Calculated properties

Q: What does PBEsol give for the (10-10) surface plane of Hf1 N1 (No. 194) (10.8 Å thick layer)?
A: The nearest-neighbor distance averaged over all atoms is 2.210 angstrom, the geometric slab thickness excluding atomic radii is 9.505 angstrom and the shortest interatomic distance is 2.166 angstrom.

Q: What does r²SCAN give for a neutral Ge vacancy (next to 5 Ge, 4 Mo and 1 W) in WMo3Ge4Si4 (P4mm) (24-atom cell)?
A: The mean radial displacement of the defect's first coordination shell (positive outward) is -0.050 angstrom and the displacement d_max of the most displaced host atom is 0.184 angstrom.

Task: estimate the PBEsol result for Si6ON7 (P1) (far pair).
Answer: calculated largest Eg near the Fermi energy 2.986 eV and calculated HOMO-LUMO gap 2.986 eV

Q: What does revPBE give for ordered AlAs0.5Sb0.5 (No. 8) (remark: doubtful: it includes the strain energy of another functional's geometry)?
A: The enthalpy of formation is -0.32 eV/atom.

Q: What does MACE-MPA-0+D3(BJ) (machine-learned potential) give for the (001) surface plane of La1 Lu1 O3 (No. 62) (5.8 Å thick layer)?
A: The surface energy is 1.50 J/m².

Q: What does PBEsol give for the (010) surface plane of In1 Lu1 Ni2 Y1 (No. 38) (5.7 Å thick layer)?
A: The DOS near EF (about ±0.2 eV) is 0.798 states/eV per atom.

Q: What does HSE06 give for a sheet of Bi2Te3 (R-3m) (3 layers)?
A: The ionization potential is 5.14 eV.
In the lab, Bi2Te3 (R-3m) shows an ionisation energy of 5.3 eV (photoemission threshold).

Q: What does PBE give for a neutral Sb vacancy in In1 Pd2 Sb1 (No. 123) (supercell size: 32 atoms)?
A: The DOS near EF (about ±0.4 eV) is 0.399 states/eV per atom.